Computed values

α-cristobalite SiO2(101) with 2.4 OSiMe3 and 2.4 OH per nm², band of the bend of OH bonded to Si (mixed with the rock of CH3 bonded to Si; 2 modes per cell), 1.6 nm² cell by r2SCAN+rVV10 (remark: not checked against measurements; one of several forms of this termination; less sure, as it couples to atoms that were held) -> surface-normal component of the infrared intensity per cell 29 km/mol